formula; symmetry; system; method; result; observed
Zr3BC2; I4/mmm; at 16 GPa; DFT-PBE; "lattice constant a 3.291 Å; density 6.790 g/cm³; mean distance from the Zr site to its 6 nearest neighbours 2.325 Å"; -
Cl3Ge2Mg2N3; R3, no. 146; -; DFT-PBEsol; "lattice constant a 5.509 Å; lattice constant c 17.27 Å; density 3.756 g/cm³; mean distance to the nearest neighbour 2.105 Å; shortest distance from Mg to its first shell of neighbours 2.110 Å; longest distance from Mg to its first shell of neighbours 2.593 Å"; -
hcp nickel; -; -; DFT-PBE; "lattice constant a 2.483 Å; lattice constant c 4.088 Å; density 8.930 g/cm³; mean distance to the nearest neighbour 2.483 Å"; "a = 2.495, c = 4.088 Å (α, hcp, 298 K); Ni (cubic, Fm-3m): density = 8.9 g/cm³ (293 K)"
zinc-blende beryllium selenide; F-43m, no. 216; -; DFT-PBE; "lattice constant a 5.173 Å; density 4.221 g/cm³; mean distance to the nearest neighbour 2.240 Å"; a = 5.14 Å (cF8), density = 4.315 g/cm³ (sphalerite)
Li2MnN2; P-3m1; +0.75% uniaxial strain along [1-100]; DFT-r2SCAN; "lattice constant a 3.016 Å; lattice constant c 5.287 Å; density 3.877 g/cm³; mean distance to the nearest neighbour 1.946 Å; shortest distance from Li to its first shell of neighbours 1.923 Å; longest distance from Li to its first shell of neighbours 1.928 Å"; -
Ga5InP6; Cm, no. 8; -; DFT-PBE; "lattice constant a 20.52 Å; lattice constant b 3.946 Å; lattice constant c 6.841 Å; density 4.129 g/cm³; mean distance to the nearest neighbour 2.393 Å; β of the conventional cell 109.4 °"; -
Nb2Pd3Se8; Pbam, no. 55; -; DFT-PBE; "lattice constant a 11.22 Å; lattice constant b 15.57 Å; lattice constant c 3.613 Å; density 5.981 g/cm³; mean distance to the nearest neighbour 2.493 Å; shortest distance from Se to its first shell of neighbours 2.463 Å"; -
ScInSi2O7; C2; at 3 GPa; DFT-PBEsol; "lattice constant a 6.542 Å; lattice constant b 8.509 Å; lattice constant c 4.699 Å; density 4.264 g/cm³; mean distance to the nearest neighbour 1.719 Å; shortest distance from Sc to its first shell of neighbours 2.065 Å"; -